| Compound | Symmetry | Case | Theory | Remark | Result | measured |
|---|---|---|---|---|---|---|
| vanadium tungsten molybdenum silicide V2WMoSi8 | P2/m, #10 | titanium substituting for vanadium (Ti_V) (site 2 of 2), 1 in 4 | r2SCAN | - | D(E) averaged from about 0.4 eV below to about 0.4 eV above EF 0.305 states/eV per atom | - |
| Ta3Mo2 intermetallic | R-3m, #166 | titanium substituting for tantalum (TiTa) (next to 7 Mo and 7 Ta), 1 in 21 | r²SCAN+D3(BJ)-ATM | - | energy of substitution 0.19 eV | - |
| hafnium zinc nitride Hf2ZnN | R-3m, #166 | (11-20) surface, 8.0 Å film | LDA | doubtful: it includes the strain energy of another functional's geometry | γ_surf 2.61 J m-2 | - |
| FeCoPtNi | I-4m2 | (100) surface, 7.3 Å film | MS-B86bl | - | calculated bandgap 0.00 eV | - |
| 6R-CaSi2 | R-3m | - | r2SCAN | - | a 3.867 Å; c 30.39 Å; crystallographic density Dx 2.436 g/cc; avg. NN distance rNN 2.607 Å; minimum atomic pair distance r_min 2.376 Å | a = 3.89, c = 30.5 Å (CaSi2 type), density 2.5 g/cm³ (C12) |
| palladium nickel telluride Pd2NiTe6 | P-31m, #162 | - | PBEsol+DMFT | - | highest long-lived on-site d-electron moment in the paramagnetic (PM) phase 0.080 Bohr magnetons; max. d-shell μ_inst 1.016 Bohr magnetons; quasiparticle mass enhancement 1.071 | - |
| cesium silver chromium telluride Cs2Ag2CrTe4 | C2/m, #12 | - | HSE12s | - | D(E) averaged from about 0.4 eV below to about 0.4 eV above EF 0.334 states/eV per atom; spin polarization near the Fermi level 18.99 %; maximum atom-resolved spin moment 3.647 Bohr magnetons | - |
| Na2Li2ZrS4 | C2/m | - | HSE06 | - | E_form -1.52 eV/atom | - |